KBiSTe (Cm)
functional: PBEsol
ΔE relative to the R3m ordered structure (33% unlike pairs): 92.39 meV per atom